Simulation summary

DFT (r2SCAN) predicts that Fe$_2$Y$_2$Sr$_4$O$_9$ in Fmmm has a magnetization M of 0.0 μB/atom.
DFT (PBE) gives Co$_3$Fe$_4$ in R$\bar{3}$m (under 2.5 GPa) a magnetization M of 2.1 μB/atom.
DFT-LDA gives VSe in P6$_3$/mmc (remark: not the ground state) a magnetization M of 1.0 μB/atom.
DFT (r2SCAN) predicts that ReVPb$_2$O$_6$ in C2/m has a magnetization M of 0.3 μB/atom.